DFT results

An O atom (neighbours Ga at 1.87 Å (which has 4 O), Zn at 1.95 Å (4 O), In at 2.07 Å (4 O); 3.2 Å from the defect) at an O vacancy (charge +2; the missing O was bonded to 1 In and 2 Ga; nearest metals In at 1.9 Å, Ga at 2.2 Å, Ga at 2.7 Å, Ga at 3.4 Å and Ga at 3.5 Å) in amorphous In-Ga-Zn oxide (In:Ga:Zn = 3:2:1) (1 eV broadening, energy scale calibrated to ZnO's measured peak) was studied in LAK with a full core hole on r2SCAN geometries (remark: not checked against measurements; a learned potential made the glass; includes a lasting rearrangement of the glass), where its peak cross-section of the O K-edge absorption (1st of 2 peaks) equals 1.30 Mb and its peak cross-section of the O K-edge absorption (2nd of 2 peaks) equals 0.43 Mb. Within r2SCAN with a full core hole, an O atom (of a hydroxyl; neighbours Zn at 2.06 Å (which has 4 O), Zn at 2.21 Å (4 O), Zn at 2.30 Å (5 O); H at 0.973 Å; 0.97 Å from the defect) at interstitial H (charge +1; as a hydroxyl; nearest metals Zn at 2.5 Å, Zn at 2.5 Å, Zn at 2.7 Å, Zn at 2.9 Å and Zn at 3.2 Å) in amorphous oxide of Ga and Zn in the atomic ratio 1:2 (spectral broadening 1 eV, measured ZnO peak used as the energy calibration standard) (remark: not checked against measurements; a learned potential made the glass; includes a lasting rearrangement of the glass) is found to have a peak cross-section of the O K-edge absorption (1st of 2 peaks) of 1.61 Mb and a peak cross-section of the O K-edge absorption (2nd of 2 peaks) of 1.02 Mb. Within r2SCAN with half a core hole, an O atom (neighbours Ga at 1.87 Å (which has 4 O), Ga at 1.91 Å (4 O), Zn at 2.02 Å (4 O)) in amorphous Ga-Zn oxide (Ga:Zn = 2:1) (defect-free, quenched sample 8, 1 eV broadening, energy scale calibrated to ZnO's measured peak) (remark: not checked against measurements; a learned potential made the glass) is found to have a peak cross-section of the O K-edge absorption (1st of 3 peaks) of 1.13 Mb, a peak cross-section of the O K-edge absorption (2nd of 3 peaks) of 1.17 Mb and a peak cross-section of the O K-edge absorption (3rd of 3 peaks) of 0.58 Mb. An O atom (neighbours Ga at 1.86 Å (which has 4 O), Ga at 1.90 Å (4 O), Zn at 2.10 Å (4 O)) in amorphous InGaZnO4 generated with a cooling rate of 270 K/ps (melt-quench model no. 8, without defects, 1 eV smearing, energy calibration from the experimental ZnO peak position) was studied in r2SCAN with a full core hole (remark: not checked against measurements; a learned potential made the glass), where its peak cross-section of the O K-edge absorption (1st of 2 peaks) equals 1.07 Mb and its peak cross-section of the O K-edge absorption (2nd of 2 peaks) equals 1.14 Mb.